First-principles data

a 5-atom Ir cluster on Ta(110), lowest form found, unreacted with the surface / r²SCAN+rVV10 (remark: this method missed its lab check) / cluster binding energy per atom vs. separated adatoms on the surface (positive = bound) -0.13 eV / single-atom removal energy, referenced to an isolated adatom on the surface -0.12 eV / formation energy per atom relative to the bulk metal -0.72 eV / average binding energy per atom of the supported cluster, free-atom reference (positive = bound) 8.30 eV / fragmentation energy into adsorbed clusters of 3 and 2 atoms 0.17 eV
a 6-atom Sb cluster on bare GaN(10-10), lowest form found, unreacted with the surface / HSE06+D3(BJ)//r²SCAN+rVV10 (remark: the same calculation in r2SCAN+rVV10 missed its lab check; a larger cell may hold a lower, longer shape) / cluster binding energy per atom vs. separated adatoms on the surface (positive = bound) 1.01 eV / average binding energy per atom of the supported cluster, free-atom reference (positive = bound) 3.52 eV / fragmentation energy into adsorbed clusters of 4 and 2 atoms 0.37 eV